rhombohedral Cd5Mg2S7 (R3m, no. 160) by vdW-DF-cx (remark: doubtful: it includes the strain energy of another functional's geometry) -> formation energy -0.96 eV per atom
rock-salt InSe (Fm-3m, no. 225) by optB88-vdW -> density of states within about 0.2 eV of the Fermi level 0.538 states/eV per atom, mean Fermi velocity 7.807 10⁵ m/s
half-Heusler CoNbSb (F-43m), on the lattice of CoZnSb by HSE06 (remark: doubtful: the cells may be in different spin or electronic states, so their differences needn't come from the stated change) -> density of states within about 0.2 eV of the Fermi level 0.498 states/eV per atom
tetragonal Au3RhV4 (I4/mmm, no. 139), on the lattice of Ta4RhAu3 by AM05 -> density of states within about 0.2 eV of the Fermi level 1.140 states/eV per atom, largest spin moment on one atom 0.000 μB
full-Heusler Fe2MnSi by AM05 -> density of states within about 0.2 eV of the Fermi level 1.003 states/eV per atom, mean Fermi velocity 1.346 10⁵ m/s, spin polarisation near the Fermi level 97.54 %, largest spin moment on one atom 2.452 μB
Ag3PSe4 (P-43m) by PET-OMAD-S (machine-learned potential) (remark: without LO-TO splitting) -> highest zone-center phonon 365 cm⁻¹
hexagonal Tl3PO4 (P63, no. 173) by MACE-MPA-0 (machine-learned potential) -> formation energy -1.68 eV per atom
monoclinic Au2LiNaF8 (C2/m, no. 12), +2.4% biaxial strain in the (001) plane by PBE0 -> calculated band gap 5.35 eV
tetragonal Zn2ScGe (P4/mmm, no. 123) by LDA -> formation energy -0.48 eV per atom
tetragonal Hg2AgBSe4 (I-4, no. 82), -0.8% biaxial strain in the (001) plane by r2SCAN -> volume 24.0 Å³ per atom
orthorhombic Ga (Cmcm, no. 63) by HSE06 -> lowest optical phonon at the zone centre (negative if imaginary) 46.79 cm⁻¹
trigonal VHfWO6 (P312, no. 149) by HSE06 (remark: not the ground state; doubtful) -> calculated band gap 0.61 eV
cubic RuZrLiSb (F-43m, no. 216) by LDA -> volume 15.9 Å³ per atom
InGaGe2O7 (Imma) by PBEsol -> elastic Debye temperature 495.3 K
In4GaNSb4 (R3m) by PBEsol -> elastic constant C33 96.08 GPa, elastic constant C44 17.99 GPa, Poisson's ratio (Hill average) 0.364, longitudinal speed of sound in a polycrystal 3.386 km/s, transverse speed of sound in a polycrystal 1.566 km/s, elastic Debye temperature 170.4 K
LaOsSi3 (Fmm2) by HSE03 -> calculated band gap 0.00 eV
Ni2Ga2Al (P-3m1), +0.5% biaxial strain in the (0001) plane by HSE06 (remark: without LO-TO splitting) -> highest zone-center phonon 345 cm⁻¹
monoclinic SnCdAg2STe3 (Cm, no. 8) by vdW-DF2 -> formation energy -0.27 eV per atom
tetragonal Ga3CuP2Te2 (P-4m2, no. 115) by PET-OMat-S+D3(BJ) (machine-learned potential) -> elastic constant C44 44.51 GPa, Poisson's ratio (Hill average) 0.287, longitudinal speed of sound in a polycrystal 4.596 km/s, transverse speed of sound in a polycrystal 2.513 km/s, elastic Debye temperature 291.9 K
orthorhombic In3BAs3Sb (Pmm2, no. 25) by r2SCAN -> density 5.685 g/cm³, mean distance to the nearest neighbour 2.426 Å, lattice constant a 4.131 Å, lattice constant b 8.402 Å, lattice constant c 5.905 Å, mean distance from the B site to its 4 nearest neighbours 2.224 Å
trigonal Hg2Cd2SeTe3 (P3m1, no. 156) by HSE06 -> calculated band gap 0.26 eV
trigonal Sc2LaNSe2 (P-3m1, no. 164) by HISS -> lowest optical phonon at the zone centre (negative if imaginary) 98.03 cm⁻¹
orthorhombic AuPdAgZr (Pmmm, no. 47) by LDA -> density of states within about 0.2 eV of the Fermi level 0.727 states/eV per atom, mean Fermi velocity 4.284 10⁵ m/s
monoclinic Y2LuLaO6 (Pm, no. 6), -0.5% uniaxial strain along [100] by PBEsol -> volume 13.7 Å³ per atom
cubic Mg3PCl3 (Pm-3m, no. 221) by LDA -> lowest optical phonon at the zone centre (negative if imaginary) 86.45 cm⁻¹
tetragonal Cu2RhTa (I-4m2, no. 119) by PBEsol -> resistivity times mean free path, ρλ (mean over directions) 23.77 10⁻¹⁶ Ω m², resistivity times mean free path, ρλ (in the basal plane) 18.47 10⁻¹⁶ Ω m², resistivity times mean free path, ρλ (along c) 55.68 10⁻¹⁶ Ω m², Poisson's ratio (Hill average) 0.378
alpha-YC2, +1% uniaxial strain along [110] by MS2 -> density of states within about 0.2 eV of the Fermi level 0.255 states/eV per atom, mean Fermi velocity 9.307 10⁵ m/s
MoAlB4 (P6/mmm), -1.6% uniaxial strain along [1-100] by PBEsol -> density of states within about 0.2 eV of the Fermi level 0.371 states/eV per atom, energy relative to the unstrained cell 3.791 meV/atom, uniaxial stress, positive in tension -8.961 GPa
orthorhombic Ir5Re (Cmmm, no. 65) by PBEsol -> volume 14.1 Å³ per atom
InGa4N2As3 (R3m) by r2SCAN -> density 5.691 g/cm³, mean distance to the nearest neighbour 2.175 Å, lattice constant a 3.760 Å, lattice constant c 46.22 Å, mean distance from the N site to its 4 nearest neighbours 2.169 Å
hexagonal AlYAg (P63/mmc, no. 194) by r2SCAN -> density of states within about 0.2 eV of the Fermi level 0.513 states/eV per atom
tetragonal In3Sc2La (P4/mmm, no. 123), on the lattice of LaY2In3 by PBEsol+SOC -> density of states within about 0.2 eV of the Fermi level 0.726 states/eV per atom